Q: What does r²SCAN give for Hf2TaPt6 (Cmcm, orthorhombic)?
A: The cohesive energy of the solid is 7.10 eV/atom and the N(E_F) is 0.36 per eV per atom.